Pd1 V5 (Cmmm) by HSE06 -> volume 13 Å³ per atom